Formula, Space group, Functional, Remark, Energy relative to the AlB2 type structure [meV/atom]
YGe2, "I4/mmm, No. 139", AM05, doubtful: it includes the strain energy of another functional's geometry, 101.7